Simulation summary

Q: What does HISS give for Te on O's site in beta-Ga2O3 (space group C2/m) (on the O site with 3 Ga neighbours at a mean 1.91 Å, net spin 1 μB at charge +3 and 0 μB at charge +2) (remark: one charge is never the lowest (negative U); such values missed their lab check)?
A: The vertical emission energy if radiative (electron capture at charge +3) is 2.14 eV and the vertical photoionization energy (electron release from charge +2) is 4.61 eV.

Q: What does HSE06 give for the point defect Auᵢ in alpha-Al₂O₃ (space group R3̄c) (net spin 1 μB at charge 0 and 0 μB at charge -1) (remark: one charge is never the lowest (negative U); such energies were too low in their lab check)?
A: The vertical emission energy if radiative (electron capture at charge 0) is 1.22 eV, the vertical photoionization energy (electron release from charge -1) is 4.38 eV, the vertical emission energy if radiative (hole capture at charge -1) is 3.73 eV and the vertical photoionization energy (hole release from charge 0) is 6.89 eV.

Task: estimate the HISS result for the point defect Cd_Si in α-quartz O₂Si (net spin 1 μB at charge +1 and 0 μB at charge 0) (remark: it has rearranged away from the named sites; the same atoms are lower as another defect; such values missed their lab check).
Answer: vertical emission energy if radiative (electron capture at charge +1) 5.21 eV, vertical photoionization energy (electron release from charge 0) 8.45 eV, vertical emission energy if radiative (hole capture at charge 0) 0.53 eV and vertical photoionization energy (hole release from charge +1) 3.76 eV

Q: What does r²SCAN give for the point defect Pd_Si in 4H-CSi (on the hexagonal site of Si, net spin 2 μB at charge 0 and 3 μB at charge -1) (remark: such energies were too low in their lab check)?
A: The vertical emission energy if radiative (electron capture at charge 0) is 1.12 eV, the vertical photoionization energy (electron release from charge -1) is 1.63 eV, the vertical emission energy if radiative (hole capture at charge -1) is 0.98 eV and the vertical photoionization energy (hole release from charge 0) is 1.48 eV.

Q: What does r²SCAN give for the point defect Fe_Si in c-Si (net spin 4 μB at charge 0 and 5 μB at charge -1) (remark: the spin is unsure; such energies were too low in their lab check)?
A: The vertical emission energy if radiative (electron capture at charge 0) is 0.35 eV, the vertical photoionization energy (electron release from charge -1) is 0.47 eV, the vertical emission energy if radiative (hole capture at charge -1) is 0.30 eV and the vertical photoionization energy (hole release from charge 0) is 0.42 eV.

Task: estimate the HSE06 result for the point defect Pt_Ga in zinc-blende AsGa (net spin 1 μB at charge 0 and 0 μB at charge -1) (remark: the spin is unsure; a lower electronic state was found; such energies were too low in their lab check).
Answer: vertical emission energy if radiative (electron capture at charge 0) 0.50 eV, vertical photoionization energy (electron release from charge -1) 0.84 eV, vertical emission energy if radiative (hole capture at charge -1) 0.51 eV and vertical photoionization energy (hole release from charge 0) 0.85 eV

Task: estimate the HISS result for the point defect Os_Si in β-N₄Si₃ (net spin 1 μB at charge +1 and 0 μB at charge 0) (remark: such values missed their lab check).
Answer: vertical emission energy if radiative (electron capture at charge +1) 4.04 eV, vertical photoionization energy (electron release from charge 0) 5.50 eV, vertical emission energy if radiative (hole capture at charge 0) 1.13 eV and vertical photoionization energy (hole release from charge +1) 2.59 eV

Task: estimate the DD-r2SCAN result for the point defect As_O in monoclinic HfO₂ (space group P2₁/c) (on the O site with 3 Hf neighbours at a mean 2.08 Å, net spin 1 μB at charge +2 and 0 μB at charge +1, in a metastable form at charge +1) (remark: it has rearranged away from the named sites; one charge is never the lowest (negative U); such values missed their lab check).
Answer: vertical emission energy if radiative (electron capture at charge +2) 2.43 eV and vertical photoionization energy (electron release from charge +1) 4.33 eV

Task: estimate the r²SCAN result for an Y_Al-Vac_Al pair in 2H-AlN (net spin 1 μB at charge -2 and 0 μB at charge -3, in a metastable form at charge -2) (remark: such energies were too low in their lab check).
Answer: vertical emission energy if radiative (electron capture at charge -2) 1.95 eV, vertical photoionization energy (electron release from charge -3) 3.28 eV, vertical emission energy if radiative (hole capture at charge -3) 1.63 eV and vertical photoionization energy (hole release from charge -2) 2.96 eV

Task: estimate the HISS result for the point defect Sb_N in wurtzite GaN (net spin 1 μB at charge +1 and 0 μB at charge 0) (remark: such values missed their lab check).
Answer: vertical emission energy if radiative (electron capture at charge +1) 2.25 eV, vertical photoionization energy (electron release from charge 0) 3.37 eV, vertical emission energy if radiative (hole capture at charge 0) 0.68 eV and vertical photoionization energy (hole release from charge +1) 1.81 eV

Q: What does HSE06 give for the point defect Pt_Hf in HfO₄Zr (space group Pc) (net spin 1 μB at charge -1 and 0 μB at charge -2, in a metastable form at charge -2) (remark: the host also self-traps holes; such energies were too low in their lab check)?
A: The vertical emission energy if radiative (hole capture at charge -2) is 1.69 eV and the vertical photoionization energy (hole release from charge -1) is 4.56 eV.

Q: What does HSE06 give for the point defect Vac_Ga in GaInO₄Zn (space group P2/m) (with its cations ordered, net spin 0 μB at charge -1 and 1 μB at charge -2, in a metastable form at charge -1) (remark: one charge is never the lowest (negative U); the same atoms are lower as another defect; a lower electronic state was found; such energies were too low in their lab check)?
A: The vertical emission energy if radiative (electron capture at charge -1) is 2.13 eV and the vertical photoionization energy (hole release from charge -1) is 0.89 eV.

Q: What does HISS give for the point defect Si_Zr in baddeleyite (O₂Zr) (net spin 1 μB at charge +1 and 0 μB at charge 0, in a metastable form at charge +1) (remark: such values missed their lab check)?
A: The vertical emission energy if radiative (electron capture at charge +1) is 3.33 eV.

Q: What does HSE06 give for the point defect Ni_In in c-In₂O₃ (on the In site with 6 O neighbours at a mean 2.18 Å, net spin 1 μB at charge 0 and 2 μB at charge -1) (remark: the host also self-traps holes; such energies were too low in their lab check)?
A: The vertical emission energy if radiative (hole capture at charge -1) is 0.48 eV.